Simulation summary

At the r2SCAN+rVV10 level, As₂Ca₅ [P1̄] shows a ρλ along the worst axis of 539 ×10⁻¹⁶ Ω m².
According to r²SCAN, As₂TiZr₆ [P6̄2m] has a ρλ along the worst axis of 59.5 ×10⁻¹⁶ Ω m².
According to r²SCAN, CuZnF6 [R-3] has a ρλ along the worst axis of 39.9 ×10⁻¹⁶ Ω m² and a spin polarization P of the electric current of 100 %.
According to r²SCAN, Mg2Rh4Zn2B [I4/mmm] has a ρλ along the worst axis of 17.4 ×10⁻¹⁶ Ω m².
According to r²SCAN, YbNiGe2 [Immm] has a ρλ along the worst axis of 44.7 ×10⁻¹⁶ Ω m².
According to r²SCAN, NiSn₃V₁₂ [Pmmm] has a ρλ along the worst axis of 35.7 ×10⁻¹⁶ Ω m².
At the r²SCAN level, LaSc₆Zr₂ [P6̄m2] shows a ρλ along the worst axis of 112 ×10⁻¹⁶ Ω m² and a spin polarization P of the electric current of 4 %.
According to r²SCAN, AgLa₄Ni₃ [Pmm2] has a ρλ along the worst axis of 18.7 ×10⁻¹⁶ Ω m².
According to r²SCAN, Au₄Ba₂CaGa₃ [P4̄m2] has a ρλ along the worst axis of 39.7 ×10⁻¹⁶ Ω m².
At the r²SCAN level, As₄Ca₂HfNb [P2/m] shows a ρλ along the worst axis of 51.0 ×10⁻¹⁶ Ω m².
According to r²SCAN, BiIn₂O₈Te [Cmmm] has a ρλ along the worst axis of 886 ×10⁻¹⁶ Ω m².
According to r²SCAN, Mn₄P₃ [C2/m] has a ρλ along the worst axis of 41.8 ×10⁻¹⁶ Ω m².
At the r²SCAN level, La₂MgRu₂ [C2/c] shows a ρλ along the worst axis of 81.6 ×10⁻¹⁶ Ω m².
According to r²SCAN, Ca₃In₂ [P4₂/mnm] has a ρλ along the worst axis of 44.7 ×10⁻¹⁶ Ω m² and a spin polarization P of the electric current of 44 %.
At the r²SCAN level, Ge₄Pt₂Y₃ [C2/m] shows a ρλ along the worst axis of 33.5 ×10⁻¹⁶ Ω m².
At the r²SCAN level, YGaAl [C2/m] shows a ρλ along the worst axis of 22.7 ×10⁻¹⁶ Ω m².